Calculated properties

Compound  Space group  Theory  Volume [Å³/atom]
SiTe₃O₈  Ia3̄  HSE06  13.2